{"formula": "Sc2Te3", "sg": "P2/m", "xc": "r²SCAN+rVV10", "magnetic moment per atom [μB/atom]": 0.00}
{"formula": "Sn2Ta2TiC2", "sg": "P-3m1", "xc": "r2SCAN meta-GGA", "magnetic moment per atom [μB/atom]": 0.00}
{"formula": "arsenic(V) oxide", "sg": "P2_1/c", "xc": "r²SCAN+rVV10", "magnetic moment per atom [μB/atom]": 0.00}
{"formula": "Ti35N36", "sg": "P2/m", "xc": "r2SCAN meta-GGA", "magnetic moment per atom [μB/atom]": 0.00}
{"formula": "Ca4SnO2", "sg": "Pnma", "xc": "r2SCAN meta-GGA", "remark": "the magnetic order is undecided", "magnetic moment per atom [μB/atom]": 0.11}
{"formula": "NiPt3", "sg": "R-3m", "xc": "r2SCAN meta-GGA", "remark": "the magnetic order is undecided", "magnetic moment per atom [μB/atom]": 0.41}
{"formula": "Na4CuCl5", "sg": "P3m1", "xc": "r2SCAN meta-GGA", "magnetic moment per atom [μB/atom]": 0.00}
{"formula": "CoSbSe", "sg": "Pmn2_1", "xc": "r²SCAN+rVV10", "magnetic moment per atom [μB/atom]": 0.00}
{"formula": "Ir3Te2Se6", "sg": "R-3", "xc": "r2SCAN meta-GGA", "magnetic moment per atom [μB/atom]": 0.00}
{"formula": "HgAg2SiSeS3", "sg": "Cm", "xc": "HSE06 hybrid DFT", "magnetic moment per atom [μB/atom]": 0.00}
{"formula": "Ga2Zn6O9", "sg": "P-31m", "xc": "r2SCAN meta-GGA", "magnetic moment per atom [μB/atom]": 0.00}
{"formula": "AuPd2As6", "sg": "Pca2_1", "xc": "r2SCAN meta-GGA", "magnetic moment per atom [μB/atom]": 0.00}
{"formula": "NbTiAlO6", "sg": "Cmmm", "xc": "r2SCAN meta-GGA", "magnetic moment per atom [μB/atom]": 0.00}
{"formula": "Cs10Ge4Te3", "sg": "R3m", "xc": "r²SCAN+rVV10", "magnetic moment per atom [μB/atom]": 0.00}
{"formula": "GaFe3Ge2", "sg": "P6/mmm", "xc": "r2SCAN meta-GGA", "magnetic moment per atom [μB/atom]": 0.00}
{"formula": "Nb14Pt2N13", "sg": "R3m", "xc": "r2SCAN meta-GGA", "magnetic moment per atom [μB/atom]": 0.00}
{"formula": "NiCoB2", "sg": "P2_1/m", "xc": "r2SCAN meta-GGA", "magnetic moment per atom [μB/atom]": 0.00}
{"formula": "W2Mg3O10", "sg": "Pbcn", "xc": "r²SCAN+U", "remark": "the magnetic order is undecided", "magnetic moment per atom [μB/atom]": 0.13}
{"formula": "BeK2H4", "sg": "Pnma", "xc": "r2SCAN meta-GGA", "magnetic moment per atom [μB/atom]": 0.00}
{"formula": "LiNa3Si3B9", "sg": "R-3m", "xc": "r2SCAN meta-GGA", "magnetic moment per atom [μB/atom]": 0.00}
{"formula": "AgCuPd2", "sg": "R-3m", "xc": "r²SCAN+rVV10", "magnetic moment per atom [μB/atom]": 0.00}
{"formula": "UOCl4", "sg": "I4/m", "xc": "r2SCAN meta-GGA", "magnetic moment per atom [μB/atom]": 0.00}
{"formula": "Sr4GeTe2", "sg": "Pbam", "xc": "r²SCAN+rVV10", "magnetic moment per atom [μB/atom]": 0.00}
{"formula": "Ag2Te4O11", "sg": "Pmmn", "xc": "r2SCAN meta-GGA", "magnetic moment per atom [μB/atom]": 0.00}
{"formula": "SrGeF6", "sg": "P42/m", "xc": "r2SCAN meta-GGA", "magnetic moment per atom [μB/atom]": 0.00}
{"formula": "Na2Si2Se5", "sg": "Cmcm", "xc": "r²SCAN+rVV10", "magnetic moment per atom [μB/atom]": 0.00}
{"formula": "Al2La8Ba2As2O3", "sg": "I4/mmm", "xc": "r²SCAN+rVV10", "magnetic moment per atom [μB/atom]": 0.00}
{"formula": "palladium diselenide", "sg": "C2/c", "xc": "r²SCAN+rVV10", "magnetic moment per atom [μB/atom]": 0.00}
{"formula": "Cu6As2Se", "sg": "P4/nmm", "xc": "r2SCAN meta-GGA", "magnetic moment per atom [μB/atom]": 0.00}
{"formula": "Ta3NaN4", "sg": "P-3m1", "xc": "r2SCAN meta-GGA", "magnetic moment per atom [μB/atom]": 0.00}
{"formula": "Ni9Fe3Mg2P7", "sg": "P-6", "xc": "r2SCAN meta-GGA", "magnetic moment per atom [μB/atom]": 0.00}
{"formula": "InZn11Te8Se4", "sg": "P1", "xc": "r²SCAN+rVV10", "magnetic moment per atom [μB/atom]": 0.00}